First-principles data

Task: estimate the DFT (PBEsol) result for Al$_6$FeMn$_3$ (space group Amm2).
Answer: ΔH$_f$ -0.24 eV per atom

Task: estimate the hybrid DFT (HSE06) result for CrTi$_4$ (space group I4/m) (remark: without LO-TO splitting).
Answer: ω$_{max}$(Γ) 302 1/cm

Task: estimate the rVV10 result for ordered BCl$_{1.5}$I$_{1.5}$ (space group P$\bar{6}$) (pressurized to 1 GPa).
Answer: lowest zone-center optical phonon frequency (negative if imaginary) 41.48 1/cm

Task: estimate the hybrid DFT (HSE06) result for TiAg2 (space group P6/mmm).
Answer: second-order elastic constant C$_{13}$ 47.15 GPa, second-order elastic constant C$_{33}$ 272.7 GPa, second-order elastic constant C$_{44}$ 18.12 GPa, Poisson's ratio ν$_H$ in the Hill approximation 0.346, longitudinal acoustic velocity (polycrystalline average) 4.413 km/s and S-wave velocity of the polycrystalline material 2.141 km/s

Q: What does DFT-LDA give for GaCr$_2$C (space group C2/m)?
A: The electronic density of states near the Fermi level (within about 0.2 eV) is 0.960 states/eV per atom, the average electron speed at the Fermi level is 2.044 10⁵ m/s, the spin polarization P close to the Fermi level is -4.12 % and the largest on-site spin moment is 0.809 μB.

Task: estimate the r2SCAN+SOC result for VW4 (space group R-3m).
Answer: volume per atom 15.4 Å3/atom

Q: What does rVV10 give for PtSnZrTe$_6$ (space group Cm)?
A: The volume per atom is 30.6 Å3/atom.

Q: What does DFT-LDA give for HgCs$_2$Te (space group Fm$\bar{3}$m)?
A: The ΔH$_f$ is -0.78 eV per atom.

Task: estimate the DFT (PBEsol) result for AlAgSiS$_4$ (space group I$\bar{4}$) (under biaxial strain of -0.5% in the (001) plane).
Answer: static ε$_r$ 8.0

Q: What does RPA@r2SCAN give for MnOsSi4 (space group P4/mmm)?
A: The ΔH$_f$ is -0.19 eV per atom.

Task: estimate the DFT (r2SCAN) result for NiRhZn$_4$ (space group I4/mmm).
Answer: ΔH$_f$ -0.26 eV per atom

Task: estimate the hybrid DFT (HSE06) result for BiLaRa$_2$O$_6$ (space group C2/m).
Answer: calculated band gap 3.49 eV